formula  case  functional  remark  density of atomic contacts across the interface between film-side Sc and electrode-side Ti [per nm²]  shortest Sc(film)–Ti(electrode) distance [Å]  average Sc–Ti contact length (Sc in the film, Ti in the electrode) [Å]
(0001)-oriented wurtzite Ga0.67Sc0.33N between short-circuited carbon-terminated TiC(111) electrodes  8 cation planes thick, ordered alloy with zigzag chains of the rarer cation, rock-salt TiC strained to fit the film, single domain, at the interface that the polarization points toward  r2SCAN+rVV10  not checked against measurements; the electrode is strained by up to 6.3%; an electrode reconstructed; an interface reacted  3.5  3.65  3.65